DFT results

Compound  Symmetry  Functional  Result
NaRa3RuO6  No. 167  r2SCAN shifted to the HSE06 gap  absorption threshold for vertical transitions at α = 1 μm⁻¹ 2.89 eV; calculated offset of the absorption onset above the band gap 0.00 eV; absorption threshold for vertical transitions at α = 10 μm⁻¹ 2.96 eV; direct optical absorption coefficient α at λ = 589 nm 0.00 per μm; maximum theoretical PV efficiency for a 0.5-micrometer-thick absorber (direct absorption only) 4.5 %
Ni2Rh4GaAl  No. 123  r2SCAN meta-GGA  first-neighbor distance r(Ni–Rh) 2.56 angstrom; first-neighbor distance r(Rh–Al) 2.56 angstrom; first-neighbor distance r(Rh–Ga) 2.56 angstrom
Sr3Hg2  P4/mbm  r2SCAN meta-GGA  shear elastic modulus 8.0 GPa; Young modulus 21.7 GPa; Poisson's ratio (μ) 0.36; mass density 6.06 g cm⁻³; hydrostatic bulk modulus 25.5 GPa; universal anisotropy index A^U 1.3
Rb4Ce3YS8  R-3m  HSE06 hybrid DFT  calculated band-gap energy 3.0 eV
C14H10CdN6S2  No. 2  r2SCAN+rVV10  shear elastic modulus 8.7 GPa; Young modulus 22.0 GPa; Poisson's ratio (μ) 0.26; mass density 1.93 g cm⁻³; hydrostatic bulk modulus 13.2 GPa; universal anisotropy index A^U 2.8
KNa2RhH6  No. 164  r2SCAN meta-GGA  first-neighbor distance r(Rh–H) 1.66 angstrom; first-neighbor distance r(Na–H) 2.27 angstrom; first-neighbor distance r(K–H) 2.67 angstrom
TiTaBi  P4/nmm  r2SCAN+rVV10  magnetic moment per atom 0.0 μB/atom
Na2S4O6·2H2O  C2  r2SCAN meta-GGA  mh* (∥ c) 0.88 mₑ; mh* along b 26 mₑ
Ca3Zr2SnN6  No. 12  r2SCAN meta-GGA  number of 4d electrons per zirconium atom in filled states 2.0; normalized first moment of the occupied Zr 4d projected density of states about the VBM -2.65 eV; number of 5s electrons per tin atom in filled states 1.0; normalized first moment of the occupied Sn 5s projected density of states about the VBM -7.93 eV; number of 5p electrons per tin atom in filled states 1.2; normalized first moment of the occupied Sn 5p projected density of states about the VBM -3.56 eV
Zn2WMoN4  P-6m2  r2SCAN meta-GGA  electron band mass 0.53 mₑ
YNi4B2  No. 136  r2SCAN meta-GGA  imaginary dielectric function ε2 (interband only) at 3 eV 12; imaginary dielectric function ε2 (interband only) at 5 eV 7.4
Nb15MoO40F  No. 5  r2SCAN meta-GGA  first-neighbor distance r(Mo–O) 1.76 angstrom; first-neighbor distance r(Nb–O) 1.80 angstrom; first-neighbor distance r(Nb–F) 1.93 angstrom